First-principles data

Li2MgZnN2 (space group R3m, No. 160), (11-20) facet, slab thickness = 6.9 Å by PET-OMat-S (machine-learned potential) → surface energy per unit area 1.03 J m-2